Computed values

formula; symmetry; method; result; expt.
CaFe2O4; I41/amd; PBE; "density 4.16 g/cm³; energy above competing phases 126 meV/atom; cohesive energy 5.13 eV/atom"; CaFe2O4 (Pnma): density 4.68 g/cm³
Ti5CuP2; C2; r2SCAN; volume 15 Å³/atom; -
UBeSi; P63/mmc; PBE; formation energy -0.2 eV/atom; -
Hf2BCl2; P-3m1, no. 164; HSE06+D3; density 8.10 g/cm³; -
Sr2FeRuO6; P-1, no. 2; r2SCAN+U; "largest atomic moment 3.92 μB; magnetisation 0.00 T; lead of parallel spins over the best other order -67 meV per magnetic atom"; -
Ag6Mg2Ni3O8; P2/m, no. 10; r2SCAN; volume 12 Å³/atom; -
ZrFe4Co6Pd; P4/mmm, no. 123; PBE; "density 8.60 g/cm³; energy above competing phases 59 meV/atom; cohesive energy 5.11 eV/atom; states at Fermi level 0.65 per eV per atom"; -
Rb3MnBr5; Cmcm; r2SCAN+rVV10; "density 4.02 g/cm³; energy above competing phases 66 meV/atom; cohesive energy 3.17 eV/atom"; -
SiBPO6; P212121; r2SCAN; computed least direct gap 7.03 eV; -
IrBe; Pm-3m; r2SCAN; computed band gap 0.0 eV; -
Mg2ZnAs2; Cmc21, no. 36; PBE; computed band gap 0.4 eV; -
Mn3Cr2S8; Imm2, no. 44; r2SCAN+rVV10; "density 3.61 g/cm³; energy above competing phases 21 meV/atom; cohesive energy 4.21 eV/atom; states at Fermi level 0.03 per eV per atom"; -
S6Cl2; C2; r2SCAN+D4; volume 28 Å³/atom; -
chalcopyrite CuGaSe2; I-42d; PBE; net magnetic moment 0.0 μB/atom; -
Sc6WO12; R-3, no. 148; r2SCAN; formation energy -3.6 eV/atom; formation enthalpy -6577.2 kJ/mol, or -3.5878 eV/atom
Li6BBiN2; P1, no. 1; r2SCAN; net magnetic moment 0.0 μB/atom; -